crystal & symmetry & case & functional & remark & result \\
\hline
Ni-Be compound NiBe$_3$ & Pm-3m, cubic & (111) surface plane & r2SCAN & on (111), nearest to Be and Ni & DFT-r2SCAN reaction barrier for H$_2$S dissociation starting from the free molecule and clean surface 0.01 eV; r2SCAN E$_{act}$ for H$_2$S_ads dissociation 0.25 eV; E$_{TS}$(H$_2$S dissociation, r²SCAN) 0.01 eV \\
hafnium palladium telluride (Hf$_7$Pd$_{35}$Te$_{12}$) & C2/m, monoclinic & (010) surface plane & r2SCAN & on (010), next to Pd & DFT-r2SCAN reaction barrier for H$_2$S dissociation starting from the free molecule and clean surface 0.25 eV; r2SCAN E$_{act}$ for H$_2$S_ads dissociation 0.45 eV; E$_{TS}$(H$_2$S dissociation, r²SCAN) 0.25 eV; E$_{FS}$(H$_2$S dissociation, adjacent fragments, r²SCAN) -0.15 eV \\